Simulation summary

When the carbon-titanium pair (C_i–Ti_Si) in 4H-carborundum (P63mc) (4H polytype, charge -1, spin 1/2, on the quasi-cubic site of Si, about Cs symmetry, nucleus: Si with 4 C at 1.71 to 1.87 Å, 1.71 Å from the atom with the most spin) is calculated with DD-PBE0 on HSE06 geometries, the atomic spin population (Voronoi partitioning) is 0.009 electrons.